First-principles data

Heusler FeCo2Ge was studied in SOGGA (remark: doubtful), where its spin polarization near E_F equals -66.83 %.
Within OFR2, the neutral Se_{S} defect in TaPtSSe3 [P3m1] (24-atom simulation cell) is found to have a density of electronic states g(E) within roughly 0.4 eV on either side of the Fermi level of 0.354 states/eV per atom.
The (100) surface plane of ZrPd2Au [I4/mmm] (film 6.0 angstroms in thickness) was studied in HSE, where its density of electronic states g(E) within roughly 0.2 eV on either side of the Fermi level equals 0.621 states/eV per atom.
A (110)-cut slab of ScPtAgIn (thickness ≈ 12 Å, Li substituted for the outermost Ag) was studied in r²SCAN, where its E_vac − E_F equals 3.16 eV.
The Rb_{Cs} defect in Cs2TaBr2I4 [C2/m] (substituted fraction x = 1/8) was studied in WC, where its density of electronic states g(E) within roughly 0.4 eV on either side of the Fermi level equals 0.753 states/eV per atom.
The (101) surface plane of FePt5 [P4/mmm] (film 8.0 angstroms in thickness) was studied in TM, where its density of electronic states g(E) within roughly 0.2 eV on either side of the Fermi level equals 1.213 states/eV per atom, its spin polarization near E_F equals 0.96 % and its highest spin moment of any atom equals 3.156 μB.
Within mBEEF, Pt substituting for Cu in Sc3Cu3SiGe2 [P31m] (1 in 9) (remark: doubtful: it includes the strain energy of another functional's geometry) is found to have a substitutional energy of -1.51 eV.
The (11-20) surface of Mn3Fe4 [R3m] (4.9 Å film) was studied in r²SCAN (remark: not the ground state), where its magnetic moment per atom equals 3.42 Bohr magnetons per atom.
ScPd14Au [P4/mmm] was studied in r²SCAN+SOC, where its density of electronic states g(E) within roughly 0.4 eV on either side of the Fermi level equals 1.273 states/eV per atom.
ordered Cd0.5Hg0.5In4Sb4Se [Cm] was studied in r²SCAN, where its volume equals 34.2 Å³ per atom.
The (010) surface plane of Ca2Pd2Bi [C2/c] (film 8.5 angstroms in thickness) was studied in HSE, where its density of electronic states g(E) within roughly 0.2 eV on either side of the Fermi level equals 0.260 states/eV per atom.
Within PET-OMat-S (machine-learned potential), the (0001) surface plane of RhZn2Ga [P63/mmc] (film 15.8 angstroms in thickness) is found to have a surface energy of 0.94 J/m².